Calculated properties

| Compound | Case | Method | Remark | Result |
|---|---|---|---|---|
| hydroxylated monoclinic HfO2(-111), with 2.3 terminal OH and 2.3 bridging OH per nm² | surface O atom (bonded to H and Hf, and to Si of the adsorbate; donating an H bond to F; 0.2 Å above the adsorbate-free surface's top heavy atom) beside reacted SiMe3F (split into C3H9Si (on O) and F (on Hf)), coverage 0.76 per nm² | r2SCAN+rVV10 | other products may be lower | bond length O-H 1.01 Å; bond length O-Hf 2.25 Å; bond length O-Si (to the adsorbate) 1.69 Å; hydrogen-bond length from H to its acceptor (donated to F) 1.53 Å |
| α-cristobalite SiO2(101) with 4.9 Q³ silanols/nm² | surface O atom (bonded to H and Si, and to Ru of the adsorbate; level with the adsorbate-free surface's top heavy atom) beside the adsorbed product of the step O-Ru(EtCp)* + O3 → O-Ru(EtCpO3)* (earlier: Ru(EtCp)(dmpd) binds at O-H and loses dmpd as Hdmpd; dmpd = 2,4-dimethylpentadienyl), coverage 0.61 × 10¹⁴ cm⁻² | r2SCAN+rVV10 | the product may have lower forms | bond length O-H 0.97 Å; bond length O-Si 1.66 Å; bond length O-Ru (to the adsorbate) 2.42 Å |